{"compound": "low-density non-crystalline InGaZnO4 (mass density 5.53 g/cm³)", "system": "O atom (neighbours Ga at 1.82 Å (which has 3 O), Zn at 1.89 Å (4 O), Zn at 1.97 Å (4 O); 3.32 Å from the defect) at an O vacancy (charge +1; the missing O was bonded to 2 In and 1 Ga; nearest metals In at 2.0 Å, Ga at 2.0 Å, In at 2.7 Å, Ga at 2.9 Å and Zn at 3.3 Å)", "method": "DFT-r2SCAN", "remark": "a learned potential made the glass; this form is never the stable one in HSE06", "net s spin on the atom (in its PAW sphere) [electrons]": 0.004, "net p spin on the atom (in its PAW sphere) [electrons]": 0.063}